{"formula": "Ge:P (Fd-3m, [P] = 3.4×10²⁰ cm⁻³, 0.781% of Ge sites)", "case": "periodic array of neutral dopants, at the undoped r2SCAN lattice, no spin-orbit coupling, conduction band edge taken at L", "xc": "LAK on r2SCAN geometries", "remark": "not checked against measurements", "Γ-valley energy relative to the conduction band minimum in the undoped host [eV]": 0.032, "change from undoped to doped in the band-edge-referenced energy of the conduction valley at k = 0 [eV]": -0.026, "energy of the conduction-band valley 0.81 of the way from the zone centre to X in the undoped crystal, measured from the conduction-band edge [eV]": 0.300, "dopant-induced change in the offset from the band edge of the conduction valley at 0.81 of the Γ–X line [eV]": 0.006}